crystal & system & theory & remark & energy barrier from the adsorbed state [eV] & E$_{TS}$ relative to the separated reactants [eV] & reverse activation energy from the adsorbed products [eV] \\
\hline
Si(111) with a full layer of H, one on each top Si atom & etch step (*Si)3SiH + HF(g) + HF(g) → (*Si)3SiF + HF(g) + H2(g) (HF replacing H, with a second HF as the proton's relay), 1.15 nm² cell & rev-vdW-DF2//r2SCAN+rVV10 & r2SCAN+rVV10 missed its lab check on barriers & 1.17 & 0.71 & 2.01 \\